First-principles data

With MS-PBEl, we obtain for Fe substituting for V in VRh3 (Pm-3m) (12.5% Fe) a density of states within about 0.4 eV of the Fermi level of 0.664 states/eV per atom, a spin polarisation near the Fermi level of 5.24 %, a net spin moment of the cell of 4.714 μB and a largest spin moment on one atom of 3.390 μB.

With rev-vdW-DF2, we obtain for HfZr3CN3 (P4mm) a density of states within about 0.4 eV of the Fermi level of 0.292 states/eV per atom.

With r2SCAN+rVV10, we obtain for Pd substituting for Cu (site 6 of 6) in Cu11Sb3 (Pm, No. 6) (substitution level 1/22) a density of states within about 0.4 eV of the Fermi level of 0.254 states/eV per atom.

With r2SCAN+D3(BJ)-ATM, we obtain for In2NZr6 (Fm-3m, No. 225) a density of states within about 0.4 eV of the Fermi level of 0.941 states/eV per atom.